Q: What does HSE06 on r2SCAN geometries give for Zn2SnO4 (P4122) with Zr at 3.1×10²¹ cm⁻³ on 25% of Sn sites (periodic charge-neutral doping, pristine r2SCAN lattice constants, SOC not included) (remark: not checked against measurements)?
A: The center of gravity of the zirconium d level in the conduction band referenced to the valence band maximum is 6.60 eV, the offset from the valence band maximum to the low-energy edge of the zirconium d resonance in the conduction band is 5.97 eV, the energy above the valence band edge of the top of the Zr d level in the conduction band is 7.13 eV, the occupancy of the Zr d level in the conduction band is 0.0 % and the Zr character of the Zr d level in the conduction band is 62 %.

Task: estimate the LAK on r2SCAN geometries result for substitutionally Zr-doped MgZnO2 (Pmc21, 6.25% of Zn sites, 1.3×10²¹ cm⁻³) (ordered alloy phase, periodic dopants in the neutral charge state, undoped r2SCAN lattice vectors, spin-orbit effects omitted) (remark: not checked against measurements).
Answer: center of gravity of the zirconium d level in the conduction band referenced to the valence band maximum 5.63 eV, offset from the valence band maximum to the low-energy edge of the zirconium d resonance in the conduction band 5.14 eV, energy above the valence band edge of the top of the Zr d level in the conduction band 6.18 eV, occupancy of the Zr d level in the conduction band 0.0 % and Zr character of the Zr d level in the conduction band 58 %